Calculated properties

| formula | theory | remark | forward activation barrier from the adsorbed reactant [eV] | energy of the activated complex relative to the reactant in the gas phase [eV] |
|---|---|---|---|---|
| the reaction C2H2* → CHC* + H* on Mo(110) | r²SCAN+rVV10//rev-vdW-DF2 | the same calculation in rev-vdW-DF2 missed its lab check | 1.12 | -3.34 |